When the etch step (*O)2SiF2 + HF(g) + H2O(g) → (*O)SiF3 + *OH + H2O(g) (HF breaking the Si-O back bond, with H2O as the proton's relay; once the site has reacted with 1 HF) on a-SiO₂ (1.4 free OH nm⁻²) (central Si with r(Si–F) = 1.58, 1.58 Å and r(Si–O) = 1.59, 1.61 Å before reaction, scissile bond 1.61 Å, A_cell = 1.45 nm²) is calculated with r2SCAN+rVV10 (remark: one patch of a glass that a learned potential made; one site of one small amorphous model; other bonds change too; the surface is metastable, as it has a lower form), the Si–F distance of the newly created bond at the product geometry is 1.56 Å and the O–H distance of the newly created bond at the product geometry is 0.97 Å.